Relaxed structures from a DFT study of interstitial Li at the Si core of the basal 30° Shockley partial in SiC (P63mc)

They can include metastable forms and reference structures, such as a clean host or a free molecule. Learned potentials proposed many of the starting structures, and made any amorphous part.

The defect in the dipole's cell (C448LiSi448, charge +3), relaxed in r2SCAN:
897
Lattice="19.1785 -20.1684 -0.681 18.2296 20.1684 0.7312 0 0 12.3107" pbc="T T T"
C 20.709 -0.316 0.029
Si 11.87 0.265 0.048
Si 17.144 0.313 0.037
Si 20.795 -2.208 0.129
C 15.4 -0.33 0.092
C 17.271 -17.957 0.179
Si 20.838 -17.333 0.189
C 20.888 -15.443 0.244
C 20.893 -5.362 0.242
Si 19.098 -4.736 0.23
C 19.045 -2.838 0.16
C 24.436 -2.822 0.167
Si 15.49 -2.219 0.196
Si 26.207 -2.156 0.214
C 15.554 -15.433 0.277
Si 19.118 -14.809 0.254
C 19.141 -12.914 0.287
C 24.503 -12.929 0.312
Si 15.589 -12.284 0.321
Si 20.928 -12.293 0.288
C 15.593 -10.402 0.323
C 20.932 -10.4 0.301
Si 17.371 -9.772 0.3
Si 22.714 -9.772 0.323
C 17.363 -7.879 0.284
C 22.706 -7.866 0.318
Si 15.582 -7.26 0.299
Si 20.915 -7.257 0.282
C 15.564 -5.375 0.273
Si 13.781 -4.755 0.312
Si 24.475 -4.728 0.272
C 13.744 -2.862 0.277
Si 10.25 -2.317 0.337
C 13.807 -12.9 0.361
C 10.259 -10.388 0.428
C 26.29 -10.407 0.383
Si 12.039 -9.768 0.375
Si 28.073 -9.778 0.448
C 12.034 -7.891 0.356
Si 10.254 -7.281 0.418
Si 26.287 -7.231 0.391
C 10.25 -5.412 0.421
C 26.283 -5.308 0.36
C 28.069 -7.859 0.472
Si 8.479 -4.782 0.495
Si 29.901 -4.708 0.531
C 8.487 -2.905 0.535
C 31.673 -5.349 0.586
C 29.94 -2.798 0.581
Si 4.999 -2.221 0.647
Si 8.667 0.248 0.591
C 3.219 -2.844 0.661
Si 31.761 -2.195 0.671
C 5.073 -0.327 0.745
C 31.877 -0.296 0.812
Si 3.326 0.312 0.772
Si 35.425 0.323 0.821
Si 30.158 0.358 0.882
C 3.425 2.202 0.869
Si 7.051 2.785 0.936
Si 33.75 2.851 0.948
C 8.849 2.114 0.989
C 30.204 2.249 1.012
C 7.092 4.684 0.994
Si 5.305 5.334 0.961
Si 7.114 7.853 1.039
Si 28.493 2.99 1.142
Si 10.699 5.294 1.121
Si 32.027 5.385 1.063
C 10.692 7.21 1.122
C 28.492 4.833 1.164
Si 26.713 5.438 1.246
C 26.71 7.304 1.236
Si 12.474 7.849 1.205
Si 28.49 7.915 1.174
C 12.466 9.753 1.213
Si 24.926 10.407 1.23
C 24.929 12.283 1.224
Si 12.476 12.917 1.242
C 25.003 2.275 1.33
C 12.5 4.683 1.259
C 23.184 4.76 1.331
Si 16.075 5.351 1.33
Si 21.399 5.383 1.349
C 16.054 7.247 1.284
C 21.385 7.269 1.314
Si 17.827 7.879 1.306
Si 23.152 7.907 1.289
C 17.819 9.767 1.292
C 23.15 9.78 1.268
Si 14.25 10.387 1.259
Si 19.596 10.403 1.293
C 14.254 12.291 1.278
C 19.604 12.294 1.298
Si 17.829 12.916 1.305
Si 23.159 12.913 1.27
C 17.852 14.806 1.334
C 23.174 14.793 1.299
Si 16.084 15.437 1.33
Si 21.411 15.433 1.334
Si 25.095 0.411 1.412
C 14.344 2.189 1.426
C 19.711 2.217 1.441
Si 12.524 2.785 1.355
Si 17.913 2.841 1.434
Si 23.216 2.887 1.382
C 17.868 4.727 1.364
C 16.129 17.335 1.386
Si 17.925 17.963 1.407
Si 19.798 0.325 1.546
C 17.999 19.859 1.483
Si 23.448 -2.27 1.616
C 18.063 -0.323 1.585
C 23.361 -0.31 1.556
Si 14.452 0.299 1.604
C 19.931 -17.96 1.713
Si 18.173 -17.328 1.73
C 16.396 -2.847 1.736
C 21.703 -2.843 1.691
Si 18.146 -2.212 1.691
C 12.666 -0.351 1.696
C 18.216 -15.44 1.787
Si 16.453 -14.802 1.817
Si 21.795 -14.817 1.793
C 21.82 -12.918 1.825
Si 18.255 -12.29 1.831
Si 23.608 -12.3 1.848
C 18.26 -10.402 1.838
Si 20.039 -9.773 1.837
C 14.696 -7.88 1.847
C 20.031 -7.875 1.825
Si 18.246 -7.256 1.817
C 18.226 -5.366 1.783
C 23.581 -5.337 1.82
Si 16.438 -4.74 1.794
Si 21.768 -4.745 1.776
C 27.216 -2.726 1.82
Si 12.828 -2.233 1.809
C 16.472 -12.912 1.851
Si 12.929 -12.267 1.912
C 12.929 -10.396 1.905
C 23.611 -10.399 1.868
Si 14.705 -9.768 1.865
Si 25.395 -9.771 1.913
C 25.389 -7.852 1.92
Si 12.914 -7.263 1.883
Si 23.597 -7.246 1.861
C 12.895 -5.378 1.868
Si 11.113 -4.756 1.944
Si 27.198 -4.678 1.901
Si 9.366 -9.768 1.976
C 9.363 -7.897 1.962
Si 7.59 -7.271 2.022
Si 28.97 -7.237 2.027
C 7.598 -5.399 2.045
C 28.978 -5.321 2.041
C 11.068 -2.831 1.951
Si 5.839 -4.747 2.104
Si 32.587 -4.728 2.148
Si 7.665 -2.258 2.116
Si 29.068 -2.17 2.121
C 5.876 -2.855 2.161
C 32.633 -2.826 2.209
Si 2.349 -2.208 2.21
C 7.827 -0.367 2.194
Si 34.439 -2.203 2.252
C 2.417 -0.314 2.288
C 34.525 -0.307 2.348
Si 0.668 0.319 2.307
Si 6.026 0.287 2.275
C 29.281 -0.292 2.419
Si 32.782 0.333 2.376
Si 27.654 0.56 2.359
C 6.126 2.174 2.442
Si 4.346 2.818 2.425
C 32.851 2.221 2.481
Si 31.114 2.876 2.548
C 4.395 4.712 2.484
Si 9.781 2.725 2.619
C 9.793 4.644 2.624
C 31.129 4.755 2.608
Si 8.003 5.305 2.557
C 8.01 7.219 2.583
C 27.627 2.373 2.711
Si 29.38 5.432 2.691
C 29.378 7.299 2.705
Si 9.795 7.843 2.651
C 9.789 9.753 2.677
Si 11.572 10.386 2.742
Si 25.863 2.946 2.835
C 25.831 4.801 2.806
Si 13.395 5.328 2.8
C 13.378 7.23 2.759
C 24.045 7.287 2.826
Si 15.155 7.866 2.811
Si 20.492 7.892 2.85
Si 25.818 7.915 2.781
C 15.145 9.759 2.805
C 20.487 9.773 2.831
C 25.817 9.781 2.761
Si 16.926 10.395 2.828
Si 22.261 10.409 2.811
C 11.572 12.299 2.766
C 16.933 12.292 2.84
C 22.268 12.293 2.811
Si 15.156 12.912 2.826
Si 20.496 12.918 2.838
C 11.609 2.135 2.897
C 22.363 2.247 2.947
C 15.194 4.714 2.87
C 20.529 4.742 2.901
Si 18.741 5.367 2.895
Si 24.053 5.412 2.853
C 18.723 7.258 2.853
C 15.179 14.808 2.854
C 20.516 14.803 2.867
Si 18.75 15.436 2.882
C 18.792 17.331 2.938
C 17.042 2.206 2.982
Si 15.237 2.825 2.954
Si 20.565 2.863 2.964
Li 24.324 -0.926 3.104
C 15.408 -0.334 3.137
C 20.706 -0.313 3.115
C 26.091 -0.235 3.071
Si 17.148 0.312 3.097
Si 22.406 0.382 3.068
C 19.056 -2.834 3.246
Si 20.811 -2.206 3.224
C 17.272 -17.957 3.259
Si 20.84 -17.334 3.265
C 20.889 -15.443 3.321
Si 19.118 -14.809 3.331
C 15.564 -5.376 3.348
C 20.895 -5.359 3.326
Si 19.1 -4.734 3.312
C 13.745 -2.866 3.334
C 24.45 -2.803 3.27
Si 15.491 -2.222 3.262
Si 26.298 -2.173 3.314
Si 11.793 0.255 3.297
C 15.554 -15.434 3.356
C 13.807 -12.902 3.44
C 19.142 -12.914 3.364
C 24.501 -12.926 3.389
Si 15.59 -12.284 3.398
Si 20.928 -12.293 3.366
C 15.593 -10.403 3.398
C 20.933 -10.4 3.379
Si 17.371 -9.772 3.378
Si 22.715 -9.772 3.401
C 12.034 -7.891 3.433
C 17.363 -7.88 3.361
C 22.707 -7.865 3.396
Si 15.582 -7.261 3.376
Si 20.916 -7.256 3.364
C 26.286 -5.302 3.436
Si 13.782 -4.757 3.385
Si 24.48 -4.718 3.358
C 10.258 -10.388 3.507
C 26.29 -10.407 3.46
Si 12.039 -9.769 3.451
Si 28.073 -9.778 3.525
C 28.069 -7.859 3.549
Si 10.254 -7.282 3.486
Si 26.288 -7.23 3.467
C 10.249 -5.415 3.492
Si 8.476 -4.788 3.584
Si 29.902 -4.717 3.611
C 8.475 -2.916 3.645
Si 10.229 -2.315 3.598
C 31.675 -5.353 3.665
C 3.219 -2.843 3.733
C 29.942 -2.811 3.668
Si 5 -2.22 3.716
Si 31.764 -2.196 3.754
C 5.082 -0.327 3.789
Si 3.33 0.311 3.829
Si 8.594 0.262 3.84
C 31.881 -0.297 3.904
Si 35.428 0.322 3.904
Si 30.161 0.363 3.94
C 3.428 2.201 3.943
Si 7.037 2.801 4.021
Si 33.752 2.851 4.026
Si 5.302 5.339 4.04
C 8.813 2.138 4.085
C 30.223 2.243 4.094
C 7.084 4.694 4.073
Si 32.028 5.384 4.14
Si 7.113 7.853 4.116
C 10.22 -0.506 4.16
Si 28.515 2.955 4.208
C 28.49 4.807 4.248
Si 10.701 5.294 4.195
C 10.693 7.21 4.198
C 12.505 4.688 4.33
Si 26.716 5.431 4.324
C 26.712 7.299 4.314
Si 12.475 7.849 4.282
Si 28.49 7.915 4.254
C 12.467 9.752 4.291
C 23.151 9.78 4.346
Si 14.251 10.387 4.337
Si 24.927 10.407 4.307
C 24.93 12.284 4.3
Si 12.477 12.915 4.32
Si 23.159 12.913 4.345
C 25.013 2.299 4.42
Si 12.537 2.796 4.427
C 17.867 4.726 4.441
C 23.186 4.762 4.41
Si 16.074 5.35 4.408
Si 21.4 5.385 4.428
C 16.054 7.246 4.362
C 21.386 7.269 4.391
Si 17.827 7.879 4.384
Si 23.153 7.906 4.366
C 17.819 9.766 4.37
Si 19.596 10.403 4.371
C 14.255 12.29 4.355
C 19.604 12.294 4.377
Si 17.829 12.915 4.384
C 17.852 14.805 4.412
C 23.174 14.794 4.372
Si 16.084 15.436 4.409
Si 21.411 15.433 4.409
C 14.36 2.191 4.498
C 19.709 2.217 4.518
Si 17.911 2.839 4.513
Si 23.217 2.89 4.469
C 16.13 17.334 4.467
Si 17.926 17.963 4.487
C 23.417 -0.285 4.645
Si 19.793 0.325 4.635
Si 25.167 0.461 4.613
C 18.001 19.858 4.566
C 18.048 -0.32 4.666
Si 14.537 0.298 4.667
C 19.934 -17.961 4.791
Si 18.175 -17.328 4.808
C 16.387 -2.842 4.814
C 21.735 -2.826 4.784
Si 18.141 -2.21 4.771
Si 23.496 -2.233 4.83
C 12.85 -0.367 4.753
C 18.217 -15.44 4.865
Si 16.454 -14.802 4.895
Si 21.792 -14.814 4.871
C 16.472 -12.911 4.929
C 21.818 -12.915 4.903
Si 18.255 -12.29 4.909
Si 23.608 -12.3 4.926
C 18.26 -10.402 4.916
C 23.611 -10.399 4.946
Si 14.709 -9.775 4.943
Si 20.039 -9.773 4.915
C 14.706 -7.893 4.924
C 20.03 -7.874 4.904
Si 18.245 -7.255 4.895
Si 23.599 -7.244 4.939
C 12.929 -5.418 4.945
C 18.223 -5.364 4.861
C 23.587 -5.334 4.899
Si 16.434 -4.738 4.873
Si 21.779 -4.733 4.858
C 27.211 -2.742 4.92
Si 12.874 -2.26 4.883
Si 12.928 -12.269 4.99
C 12.929 -10.397 4.983
Si 25.395 -9.771 4.99
C 9.366 -7.889 5.041
C 25.39 -7.852 4.996
Si 12.931 -7.283 4.961
Si 11.154 -4.836 5.018
Si 27.195 -4.69 4.988
C 11.169 -3.007 5.02
Si 9.367 -9.764 5.054
Si 7.588 -7.273 5.101
Si 28.97 -7.241 5.106
C 7.59 -5.403 5.125
C 28.977 -5.326 5.12
Si 5.829 -4.753 5.182
Si 32.587 -4.73 5.227
C 5.843 -2.869 5.24
Si 7.602 -2.25 5.198
Si 29.044 -2.188 5.192
C 32.633 -2.828 5.29
Si 2.356 -2.208 5.288
Si 34.439 -2.204 5.332
C 7.615 -0.358 5.294
C 2.437 -0.313 5.365
C 29.191 -0.28 5.429
C 34.523 -0.308 5.431
Si 0.678 0.317 5.386
Si 5.929 0.303 5.365
Si 32.783 0.334 5.452
C 6.102 2.188 5.522
Si 4.335 2.83 5.506
C 32.854 2.22 5.562
Si 31.121 2.878 5.625
C 4.389 4.72 5.562
Si 8.004 5.306 5.634
Si 9.8 2.738 5.686
C 9.799 4.652 5.701
C 31.13 4.753 5.687
C 8.01 7.22 5.66
Si 9.795 7.842 5.728
Si 27.65 0.548 5.776
C 27.609 2.341 5.781
Si 29.379 5.424 5.767
C 13.376 7.228 5.838
C 29.377 7.292 5.783
C 9.789 9.752 5.754
C 25.818 9.782 5.838
Si 11.572 10.385 5.82
C 11.572 12.298 5.844
C 10.245 -0.515 5.9
Si 25.84 2.961 5.934
C 25.833 4.805 5.89
Si 13.393 5.325 5.881
Si 24.05 5.414 5.933
C 18.724 7.257 5.93
C 24.046 7.288 5.904
Si 15.154 7.865 5.889
Si 20.492 7.892 5.927
Si 25.819 7.915 5.859
C 15.145 9.759 5.883
C 20.487 9.773 5.909
Si 16.926 10.394 5.906
Si 22.262 10.409 5.889
C 16.932 12.291 5.917
C 22.269 12.294 5.889
Si 15.155 12.912 5.904
Si 20.496 12.918 5.916
C 15.178 14.807 5.932
C 20.518 14.804 5.945
C 11.64 2.154 5.957
C 22.369 2.231 6.023
Si 15.234 2.824 6.035
Si 20.573 2.855 6.042
C 15.192 4.713 5.951
C 20.532 4.738 5.978
Si 18.743 5.365 5.972
Si 18.752 15.437 5.961
C 18.797 17.331 6.016
C 17.039 2.206 6.064
C 15.399 -0.33 6.247
C 20.727 -0.312 6.182
C 26.089 -0.255 6.192
Si 11.869 0.265 6.204
Si 17.143 0.313 6.195
Si 22.465 0.345 6.154
C 17.272 -17.957 6.338
Si 20.839 -17.333 6.345
C 19.056 -2.834 6.32
Si 20.812 -2.203 6.304
C 15.555 -15.434 6.434
C 20.888 -15.443 6.399
Si 19.118 -14.809 6.409
C 19.142 -12.914 6.442
Si 20.928 -12.293 6.444
C 17.362 -7.88 6.44
Si 20.917 -7.252 6.441
C 15.563 -5.375 6.428
C 20.898 -5.356 6.402
Si 19.102 -4.733 6.388
Si 24.481 -4.718 6.444
C 13.744 -2.862 6.432
C 24.459 -2.801 6.366
Si 15.49 -2.219 6.351
Si 26.243 -2.172 6.399
C 13.808 -12.902 6.517
C 24.503 -12.929 6.467
Si 15.59 -12.284 6.477
C 15.593 -10.403 6.479
C 20.933 -10.4 6.456
C 26.29 -10.407 6.538
Si 12.038 -9.769 6.53
Si 17.371 -9.772 6.456
Si 22.715 -9.771 6.478
C 12.034 -7.891 6.511
C 22.707 -7.864 6.473
Si 15.582 -7.26 6.454
Si 26.287 -7.233 6.547
C 26.285 -5.31 6.517
Si 13.781 -4.755 6.468
Si 10.25 -2.317 6.492
C 10.258 -10.389 6.583
Si 28.073 -9.779 6.604
C 28.069 -7.86 6.628
Si 10.254 -7.281 6.573
C 10.25 -5.412 6.577
C 31.671 -5.35 6.743
Si 8.479 -4.782 6.651
Si 29.897 -4.714 6.689
C 8.487 -2.905 6.69
C 29.931 -2.798 6.742
Si 8.667 0.248 6.746
C 3.219 -2.844 6.817
Si 4.999 -2.221 6.803
Si 31.755 -2.2 6.829
C 5.073 -0.327 6.901
Si 3.326 0.312 6.928
C 31.851 -0.298 6.969
Si 35.426 0.322 6.981
Si 30.143 0.379 7.027
C 3.426 2.202 7.024
C 8.849 2.114 7.144
Si 7.051 2.785 7.091
Si 33.752 2.851 7.106
C 7.092 4.684 7.149
Si 5.305 5.334 7.116
C 30.214 2.248 7.169
Si 32.028 5.383 7.219
Si 7.114 7.853 7.194
Si 28.51 2.954 7.308
C 28.481 4.799 7.324
Si 10.699 5.294 7.276
C 10.692 7.21 7.277
Si 28.489 7.915 7.33
C 12.5 4.683 7.414
Si 26.71 5.434 7.409
C 16.055 7.246 7.44
C 26.711 7.299 7.394
Si 12.474 7.849 7.36
Si 23.152 7.906 7.445
C 12.466 9.752 7.369
C 17.819 9.767 7.448
C 23.15 9.779 7.423
Si 14.25 10.387 7.415
Si 19.596 10.403 7.448
Si 24.926 10.406 7.385
C 14.253 12.291 7.433
C 24.929 12.283 7.379
Si 12.475 12.916 7.398
Si 23.159 12.913 7.425
C 25.002 2.272 7.495
Si 12.524 2.785 7.511
Si 23.211 2.883 7.545
C 17.868 4.727 7.518
C 23.184 4.759 7.487
Si 16.076 5.351 7.485
Si 21.399 5.383 7.506
C 21.386 7.268 7.469
Si 17.827 7.879 7.461
C 19.604 12.294 7.454
Si 17.829 12.915 7.461
C 17.852 14.805 7.49
C 23.174 14.793 7.454
Si 16.084 15.436 7.487
Si 21.411 15.433 7.489
C 16.13 17.333 7.545
C 14.344 2.19 7.581
C 19.711 2.216 7.593
Si 17.914 2.84 7.589
Si 17.925 17.963 7.565
C 18 19.859 7.643
C 18.066 -0.322 7.737
C 23.387 -0.295 7.713
Si 19.805 0.324 7.703
Si 25.097 0.4 7.662
Si 18.147 -2.211 7.846
Si 14.451 0.299 7.759
C 19.932 -17.959 7.869
Si 18.174 -17.327 7.886
C 18.217 -15.439 7.942
Si 21.796 -14.817 7.948
C 18.226 -5.366 7.937
Si 16.439 -4.74 7.949
Si 21.781 -4.726 7.934
C 16.396 -2.846 7.89
C 21.741 -2.821 7.857
Si 23.507 -2.191 7.866
C 12.665 -0.351 7.851
Si 16.454 -14.801 7.973
C 16.472 -12.912 8.006
C 21.82 -12.918 7.98
Si 18.256 -12.29 7.986
Si 23.608 -12.3 8.003
C 18.261 -10.402 7.993
C 23.611 -10.4 8.022
Si 14.704 -9.769 8.021
Si 20.039 -9.772 7.992
C 14.695 -7.88 8.002
C 20.031 -7.874 7.98
Si 12.914 -7.263 8.038
Si 18.246 -7.256 7.972
Si 23.597 -7.245 8.017
C 12.895 -5.378 8.023
C 23.584 -5.34 7.977
C 27.195 -2.743 7.994
Si 12.828 -2.233 7.964
Si 12.928 -12.27 8.066
C 12.928 -10.397 8.06
Si 9.365 -9.768 8.131
Si 25.395 -9.772 8.068
C 9.363 -7.897 8.117
C 25.389 -7.854 8.075
Si 11.113 -4.756 8.099
Si 27.19 -4.687 8.066
C 11.068 -2.831 8.106
Si 7.59 -7.271 8.178
Si 28.969 -7.238 8.184
C 7.598 -5.399 8.2
C 28.975 -5.321 8.198
Si 5.839 -4.747 8.259
Si 32.585 -4.727 8.305
C 5.876 -2.855 8.316
Si 7.666 -2.258 8.271
Si 29.024 -2.188 8.271
C 7.827 -0.367 8.35
C 32.627 -2.823 8.366
Si 2.35 -2.208 8.366
Si 34.435 -2.204 8.409
C 2.418 -0.314 8.444
Si 6.026 0.287 8.43
C 29.152 -0.273 8.502
C 34.51 -0.306 8.504
Si 0.669 0.319 8.463
Si 32.764 0.336 8.532
C 6.126 2.174 8.597
C 32.847 2.221 8.639
Si 4.346 2.818 8.581
C 4.396 4.712 8.639
Si 31.114 2.879 8.713
Si 8.003 5.305 8.712
C 8.01 7.219 8.738
Si 9.781 2.725 8.774
C 9.793 4.644 8.78
C 31.127 4.754 8.763
Si 29.377 5.423 8.848
Si 9.795 7.843 8.806
C 9.789 9.753 8.832
Si 27.612 0.545 8.919
C 27.596 2.339 8.869
C 13.377 7.23 8.915
C 29.376 7.292 8.857
Si 25.817 7.916 8.937
C 25.816 9.781 8.916
Si 11.572 10.386 8.898
C 11.571 12.299 8.922
Si 25.825 2.944 9.011
C 15.194 4.713 9.025
C 25.827 4.798 8.967
Si 13.396 5.328 8.955
Si 24.047 5.411 9.011
C 18.723 7.257 9.008
C 24.044 7.286 8.982
Si 15.155 7.866 8.966
Si 20.491 7.891 9.005
C 15.145 9.76 8.961
C 20.487 9.773 8.986
Si 16.926 10.395 8.984
Si 22.261 10.408 8.966
C 16.932 12.292 8.995
C 22.268 12.293 8.966
Si 15.154 12.913 8.981
Si 20.496 12.918 8.993
C 15.177 14.809 9.01
C 20.516 14.803 9.022
Si 18.751 15.436 9.038
C 11.609 2.135 9.053
C 17.042 2.206 9.137
C 22.359 2.232 9.101
Si 15.238 2.825 9.109
Si 20.57 2.854 9.118
C 20.53 4.738 9.056
Si 18.742 5.365 9.05
C 18.794 17.33 9.094
C 26.044 -0.267 9.242
Si 17.149 0.312 9.25
Si 22.443 0.342 9.224
C 15.408 -0.334 9.29
C 20.709 -0.313 9.258
C 17.27 -17.956 9.414
Si 20.84 -17.333 9.42
C 19.053 -2.835 9.398
C 24.447 -2.798 9.428
Si 15.489 -2.222 9.415
Si 20.81 -2.204 9.374
C 15.554 -15.433 9.51
C 20.889 -15.443 9.477
Si 19.119 -14.809 9.487
C 19.142 -12.914 9.52
C 24.501 -12.926 9.544
Si 20.928 -12.294 9.521
C 20.933 -10.401 9.533
Si 17.371 -9.773 9.532
C 17.363 -7.88 9.515
C 22.705 -7.868 9.55
Si 15.582 -7.261 9.531
Si 20.916 -7.253 9.517
C 15.564 -5.376 9.502
C 20.897 -5.357 9.477
Si 13.782 -4.757 9.54
Si 19.101 -4.733 9.465
Si 24.476 -4.712 9.516
C 13.744 -2.867 9.489
Si 26.229 -2.169 9.475
Si 11.793 0.255 9.452
C 13.807 -12.901 9.594
Si 15.59 -12.284 9.553
C 15.593 -10.403 9.553
C 26.29 -10.407 9.616
Si 12.039 -9.769 9.606
Si 22.714 -9.773 9.555
C 12.034 -7.891 9.588
Si 10.254 -7.282 9.641
Si 26.286 -7.23 9.625
C 10.249 -5.415 9.647
C 26.281 -5.309 9.595
C 10.258 -10.387 9.66
Si 28.073 -9.778 9.681
C 28.068 -7.859 9.705
Si 8.476 -4.788 9.739
C 31.669 -5.346 9.82
Si 29.894 -4.706 9.768
C 8.475 -2.916 9.801
C 29.922 -2.787 9.821
Si 10.229 -2.315 9.753
C 3.22 -2.843 9.888
Si 5.001 -2.22 9.872
Si 31.746 -2.195 9.907
C 5.082 -0.327 9.944
C 31.831 -0.292 10.048
Si 3.331 0.312 9.984
Si 8.595 0.262 9.995
Si 35.424 0.323 10.056
Si 30.109 0.384 10.144
C 3.428 2.201 10.099
C 8.814 2.138 10.24
C 30.2 2.255 10.249
Si 7.037 2.801 10.176
Si 33.75 2.852 10.183
C 7.084 4.694 10.228
Si 5.302 5.339 10.195
C 10.22 -0.506 10.315
Si 32.028 5.385 10.297
Si 7.113 7.853 10.271
Si 28.486 2.958 10.404
C 28.482 4.808 10.398
Si 10.701 5.294 10.351
C 10.693 7.21 10.354
Si 12.475 7.849 10.437
Si 28.489 7.916 10.406
C 12.466 9.752 10.446
C 12.506 4.688 10.485
Si 26.71 5.436 10.484
C 16.054 7.245 10.517
C 21.385 7.268 10.546
C 26.71 7.302 10.469
Si 17.827 7.879 10.539
Si 23.151 7.907 10.522
C 17.819 9.766 10.525
C 23.15 9.78 10.5
Si 14.25 10.388 10.492
Si 19.596 10.403 10.526
Si 24.926 10.408 10.462
C 14.253 12.292 10.511
C 19.603 12.294 10.532
C 24.93 12.285 10.455
Si 12.474 12.918 10.475
Si 17.828 12.916 10.539
Si 23.159 12.914 10.5
C 23.174 14.794 10.527
C 24.99 2.263 10.569
Si 12.537 2.795 10.582
Si 23.21 2.88 10.619
C 17.867 4.725 10.597
C 23.181 4.758 10.565
Si 16.074 5.35 10.564
Si 21.398 5.382 10.582
C 17.852 14.806 10.567
Si 16.084 15.436 10.564
Si 21.411 15.433 10.564
C 16.13 17.334 10.62
Si 17.925 17.963 10.641
Si 25.069 0.378 10.714
C 14.361 2.191 10.653
C 19.708 2.215 10.673
Si 17.912 2.838 10.667
C 17.998 19.859 10.719
C 18.047 -0.321 10.818
C 23.351 -0.297 10.772
Si 14.538 0.298 10.821
Si 19.794 0.322 10.779
C 19.934 -17.96 10.945
C 21.731 -2.827 10.931
Si 18.137 -2.211 10.921
Si 23.492 -2.19 10.916
C 12.851 -0.367 10.908
Si 18.174 -17.328 10.962
C 18.217 -15.44 11.02
Si 21.792 -14.814 11.027
Si 18.244 -7.256 11.049
C 18.222 -5.366 11.014
C 23.58 -5.347 11.049
Si 16.433 -4.739 11.027
Si 21.778 -4.73 11.009
C 16.383 -2.843 10.967
Si 12.874 -2.26 11.038
Si 16.453 -14.801 11.05
C 16.471 -12.911 11.084
C 21.818 -12.916 11.059
Si 12.928 -12.266 11.144
Si 18.255 -12.29 11.064
Si 23.608 -12.3 11.082
C 12.929 -10.394 11.138
C 18.26 -10.402 11.071
C 23.611 -10.4 11.101
Si 14.71 -9.774 11.098
Si 20.039 -9.774 11.069
Si 25.395 -9.772 11.146
C 14.707 -7.893 11.079
C 20.029 -7.876 11.056
Si 12.931 -7.283 11.116
Si 23.596 -7.248 11.091
C 12.929 -5.417 11.1
Si 27.191 -4.681 11.141
C 27.193 -2.741 11.069
Si 9.367 -9.764 11.209
C 9.366 -7.889 11.196
C 25.388 -7.854 11.153
Si 11.154 -4.836 11.173
C 11.169 -3.007 11.176
Si 7.588 -7.273 11.257
Si 28.969 -7.236 11.261
C 7.59 -5.403 11.28
C 28.975 -5.321 11.275
Si 5.829 -4.753 11.337
Si 32.586 -4.727 11.38
C 5.843 -2.869 11.396
C 32.63 -2.824 11.438
Si 7.603 -2.25 11.353
Si 2.356 -2.208 11.443
Si 29.022 -2.161 11.362
C 7.615 -0.358 11.45
Si 34.436 -2.203 11.483
C 2.437 -0.313 11.519
Si 0.677 0.318 11.539
Si 5.929 0.303 11.521
C 29.144 -0.256 11.628
C 34.515 -0.305 11.575
Si 32.772 0.338 11.604
C 6.102 2.188 11.678
C 32.847 2.223 11.713
Si 4.336 2.83 11.661
C 4.389 4.719 11.717
Si 9.8 2.738 11.841
Si 31.11 2.879 11.789
C 31.127 4.757 11.84
Si 8.005 5.306 11.789
C 8.01 7.22 11.816
C 27.588 2.379 11.939
C 9.799 4.651 11.856
Si 29.379 5.434 11.92
C 29.378 7.3 11.932
Si 9.795 7.843 11.884
C 9.789 9.753 11.91
C 25.822 4.809 12.041
Si 13.393 5.325 12.036
C 13.376 7.228 11.993
Si 15.154 7.865 12.044
Si 25.816 7.918 12.014
C 15.145 9.759 12.038
C 25.817 9.784 11.993
Si 11.572 10.386 11.975
Si 22.262 10.409 12.044
C 11.571 12.299 12
C 22.269 12.294 12.044
C 10.246 -0.515 12.056
C 11.64 2.154 12.112
Si 25.837 2.956 12.065
C 15.192 4.713 12.106
C 20.53 4.737 12.134
Si 18.742 5.365 12.127
Si 24.047 5.416 12.086
C 18.723 7.257 12.085
C 24.043 7.29 12.059
Si 20.492 7.891 12.082
C 20.487 9.773 12.064
Si 16.926 10.395 12.061
C 16.932 12.292 12.073
Si 15.155 12.913 12.059
Si 20.496 12.918 12.071
C 15.177 14.808 12.087
C 20.518 14.804 12.1
Si 18.752 15.437 12.115
C 25.953 -0.288 12.229
C 17.04 2.206 12.219
C 22.362 2.228 12.182
Si 15.234 2.824 12.19
Si 20.57 2.854 12.196
C 18.797 17.332 12.17
Si 22.442 0.339 12.288
Si 27.589 0.562 12.288
